First-principles data

| Crystal | Space group | Functional | Result |
|---|---|---|---|
| LaMg3Si2 | P6/mmm | PBEsol | ρ 3.466 g/cm³; ⟨dNN⟩ 2.840 Å; a-axis length 5.901 Å; c lattice constant 4.257 Å; mean distance between the magnesium site and the 8 closest atoms 2.838 Å |
| SrMg2SnH8 | P-3m1 | PBE | ρ 2.199 g/cm³; ⟨dNN⟩ 1.918 Å; a-axis length 5.604 Å; c lattice constant 7.301 Å; mean distance between the tin site and the 6 closest atoms 2.362 Å |